Simulation summary

[DFT-LDA] BaAuInGe2 (I4mm): density of states within about 0.2 eV of the Fermi energy = 0.355 states/eV per atom
[rVV10] W2O2IBr3 (P1) (remark: doubtful: it relaxed to a cell whose proportions differ from the given one's by over 8%): density of states within about 0.2 eV of the Fermi energy = 0.302 states/eV per atom
[DFT (PBEsol)] IrPdCuGa (F-43m), at 2.5 GPa: density of states within about 0.2 eV of the Fermi energy = 0.351 states/eV per atom, ⟨vF⟩ = 5.654 10⁵ m/s
[PBEsol+SOC] Pt2NiGa (P4/mmm): density of states within about 0.2 eV of the Fermi energy = 0.886 states/eV per atom, maximum spin magnetic moment on a single atom = 0.025 Bohr magnetons
[SCAN] HfRhPdZn (I-4m2), on the lattice of HfRhNiZn: density of states within about 0.2 eV of the Fermi energy = 0.258 states/eV per atom, ⟨vF⟩ = 7.509 10⁵ m/s
[r2SCAN meta-GGA] PdAlSb (F-43m), on the lattice of NiAlSb: density of states within about 0.2 eV of the Fermi energy = 0.223 states/eV per atom, ⟨vF⟩ = 7.814 10⁵ m/s
[HISS] TaNi5 (P-62m): density of states within about 0.2 eV of the Fermi energy = 0.486 states/eV per atom
[r2SCAN meta-GGA] YPt5Al2 (I4/mmm): density of states within about 0.2 eV of the Fermi energy = 0.206 states/eV per atom, Voigt–Reuss–Hill shear modulus = 73.68 GPa, polycrystalline Young's modulus (Hill) = 195.7 GPa, elastic stiffness constant C11 = 273.1 GPa, elastic stiffness constant C12 = 150.8 GPa, elastic stiffness constant C13 = 150.7 GPa